Computed values

formula & symmetry & case & expt. & functional & result \\
\hline
TiAu2Al & Fm-3m & on the lattice of TiCu2Al & - & optB88-vdW & computed band gap 0.00 eV \\
InBN2 & P-4m2 & under biaxial strain of -1% in the (110) plane & - & GW (G₀W₀@PBE) & computed direct band gap 1.607 eV \\
LiAu2Al & Fm-3m & - & - & PET-OMAD-S (machine-learned potential) & isotropic shear modulus μ (Hill approximation) 36.05 GPa; polycrystalline Young's modulus (Hill) 96.82 GPa; C11 124.5 GPa; C12 91.82 GPa; C44 60.75 GPa; Poisson's ratio (Hill) 0.343 \\
zinc-blende cadmium(II) sulfide & - & - & band gap 2.42 eV (sphalerite, 298 K) & DFT-r2SCAN & computed direct band gap 1.516 eV \\
HfPtSi & F-43m & under biaxial strain of -1.2% in the (001) plane & - & DFT-PBEsol & computed direct band gap 2.097 eV \\
W2RuPt & Pmm2 & - & - & DFT-r2SCAN & E_form -0.09 eV per atom \\
hcp rhenium & - & external pressure of 2 GPa & Re (P63/mmc) at ambient pressure: shear modulus 180 GPa (polycrystal); Re (hcp, P63/mmc) at ambient pressure: Young's modulus 460 GPa (293 K), C12 273 GPa; Re (hexagonal, P63/mmc) at ambient pressure: C11 616 GPa (single crystal, 298 K) & DFT-PBEsol & N(E) within ~0.2 eV of E_F 0.841 states/eV per atom; average v_F 5.577 10⁵ m/s; isotropic shear modulus μ (Hill approximation) 187.3 GPa; polycrystalline Young's modulus (Hill) 487.8 GPa; C11 669.7 GPa; C12 312.9 GPa \\
PtAg3 & Pmmm & - & - & DFT-PBEsol & crystallographic density D_x 13.37 g/cm³; mean distance to the closest neighbouring atom 2.804 Å; a-axis lattice constant 2.815 Å; cell parameter along the b axis 4.040 Å; unit-cell edge length c 5.666 Å; Ag-site bond length averaged over the 12 nearest neighbours 2.837 Å \\